Calculated properties

formula	space group	functional	intrinsic coercive field [MV/cm]
tritin octafluoride (Sn₃F₈)	P2₁/c	a switching path	0.0
Rb₄Au₃Se₃Br	P6̄m2	a symmetry test for polarity (on r2SCAN+rVV10's structure)	0.0
NbOI3	C2	a switching path (energies and Berry phases in r2SCAN+rVV10)	1.6
KLaGeSe4	P21	a switching path (energies and Berry phases in r2SCAN+rVV10)	4.4
lithium dihydrogen arsenate (LiH₂AsO₄)	Fdd2	a switching path (energies and Berry phases in r2SCAN+rVV10)	4.9
Na₃NbSe₄ (sodium niobium selenide)	C2	a switching path (energies and Berry phases in r2SCAN+rVV10)	35.3
tungsten sulfide tetrachloride (WSCl₄)	P1̄	a symmetry test for polarity (on r2SCAN+rVV10's structure)	0.0
Bi₂CdPdO₆ (bismuth cadmium palladium oxide)	R3	a switching path	46.4